orthorhombic YPt<sub>2</sub>Ag<sub>3</sub> in Imm2 | PBEsol | intrinsic resistivity at 300 K: 24 micro-ohm cm